DFT results

free-standing (001) slab of polar orthorhombic (Pca21) HfO2 with 6 cation layers, polar axis c, with 1 HCl taken up on each face per 26 Å² cell, faces named by its polarization as cut / r2SCAN+rVV10 (remark: not checked against measurements; the film left that phase as it relaxed, and what it became depends on the search) / mean bond length of Cl bound to 1 cation (at the polarization's negative face): 2.44 Å / mean Bader charge of Cl bound to 1 cation (at the polarization's negative face): -0.69 e / average M–O_2c bond length on the negative polar face: 1.97 Å / average Bader charge of 2-fold cation-coordinated oxygen at the negatively polarized surface: -1.25 e / average M–O_3c bond length on the negative polar face: 2.05 Å / average Bader charge of 3-fold cation-coordinated oxygen at the negatively polarized surface: -1.28 e